Calculated properties

NaBC4O8 [Cmcm]
functional: r2SCAN
B 2p PDOS per atom integrated over occupied states: 1.1
normalized first moment of the occupied B 2p projected density of states about the VBM: -7.30 eV
C 2p PDOS per atom integrated over occupied states: 1.9
normalized first moment of the occupied C 2p projected density of states about the VBM: -6.49 eV
O 2p PDOS per atom integrated over occupied states: 4.6
normalized first moment of the occupied O 2p projected density of states about the VBM: -3.63 eV